Computed values

formula  case  method  remark  initial-state O 1s core-level shift (CLS) from the mean O binding energy in the defect-free film [eV]  defect-induced initial-state shift in the O 1s binding energy of the same atom [eV]
amorphous indium gallium oxide with an atomic In:Ga ratio of 2:1  O atom (bonded to 2 In and 2 Ga; 2.32 Å from the defect) at an O vacancy (charge +2; the missing O was bonded to 2 In and 2 Ga; nearest metals In at 1.8 Å, Ga at 2.1 Å, In at 2.2 Å, Ga at 2.6 Å and Ga at 3.4 Å)  r2SCAN  not checked against measurements; a learned potential made the glass; includes a lasting rearrangement of the glass; without the cell's charged background, about 0.2 eV higher per unit of positive charge; with the core hole its sign may differ  0.30  -0.10
amorphous In-Ga-Zn oxide (In:Ga:Zn = 2:3:1)  O atom (bonded to 1 In and 2 Ga; 3.63 Å from the defect) at an O vacancy holding two H (charge +2; as one H on metal and a hydroxyl; the missing O was bonded to 1 In and 2 Ga; nearest metals Ga at 1.8 Å, In at 2.2 Å, Ga at 2.5 Å, Ga at 3.4 Å and Ga at 3.8 Å)  r2SCAN  not checked against measurements; a learned potential made the glass; without the cell's charged background, about 0.2 eV higher per unit of positive charge; with the core hole its sign may differ  0.44  0.29
amorphous Ga-Zn oxide (Ga:Zn = 1:2)  O atom (bonded to 1 Ga and 2 Zn; 3.78 Å from the defect) at an O vacancy with one H 3.8 Å away (charge -1; as H on metal; the missing O was bonded to 2 Ga and 1 Zn; the metals nearest to the vacant site are Zn at 1.7 Å, Ga at 1.8 Å, Zn at 2.1 Å, Zn at 2.4 Å and Zn at 2.8 Å)  r2SCAN  not checked against measurements; a learned potential made the glass; metals trap two of the electrons, and in HSE06 such forms are almost never as stable as charge +1; without the cell's charged background, about 0.2 eV higher per unit of positive charge; with the core hole its sign may differ  -0.34  -0.34
a-In–Ga–Zn–O with cation ratio In:Ga:Zn = 2:1:1  O atom (bonded to 2 In, 1 Ga and 1 Zn; 3.25 Å from the defect) at an O vacancy (charge 0; the missing O was bonded to 1 In, 2 Ga and 1 Zn; nearest metals Ga at 1.6 Å, Ga at 1.6 Å, In at 2.2 Å, Zn at 2.4 Å and In at 3.7 Å)  r2SCAN  not checked against measurements; a learned potential made the glass; with the core hole its sign may differ  0.56  0.06